DFT results

r2SCAN+rVV10 predicts that the reaction RuO4 → RuO3* + O* at a full inhibitor layer of bis(dimethylamino)dimethylsilane (bound by SiMe2(NMe2)2 → SiC6H17N2* + ½ H2; 1.9 per nm²) on bare ruthenium(0001) (1.57 nm² cell) (remark: not checked against measurements; other bonds change too; the inhibitors move aside, over an unknown barrier) has an energy of the adsorbed products relative to the separated reactants of -5.75 eV.

r2SCAN+rVV10 gives the reaction Si-O + H2 → Si-H + H-O of one molecule with one Si-O bond in organosilicate glass (SiCOH) with 25% of the bridging O atoms replaced by CH2 (Si32C16O48H32 supercell) (at one 1.63 Å bond picked for a low transition state, with the attacked Si bonded to 3 O and 1 C, and the leaving O to 2 Si at an angle of 127° to the bond) (remark: this method missed its lab check on reaction energies; the glass is a bond-switching model) an E(product) − E(empty glass) − E(free molecule) of 1.68 eV.

HSE06-D3(BJ)//r2SCAN+rVV10 predicts that the etch step (*Si)SiCl3 + *Ge-Cl → *Si-*Ge + SiCl4(g), where the two that stay were already bonded before the step (SiCl4 leaving, with a neighbour's Cl; once the site has reacted with 2 HCl) on Si0.5Ge0.5(100)-(2×1), with one Cl on each dimer atom (1.22 nm² cell) (remark: r2SCAN+rVV10 missed its lab check on desorption; includes the strain of a crowded layer; one random arrangement of the alloy) has an E_rxn to the isolated products of 0.82 eV and a desorption energy of the volatile product of 0.43 eV.

rev-vdW-DF2//r2SCAN+rVV10 predicts that the reaction Si-H* + SiH3Cl → Si-SiH3* + HCl on Si(100)-(2×1):H with one H per dimer atom (1.18 nm² cell) (remark: not checked against measurements) has an energy of the adsorbed products relative to the separated reactants of 0.44 eV, a reaction energy from the separated reactants to the separated products of 0.54 eV and an E_des of the gaseous product of 0.10 eV.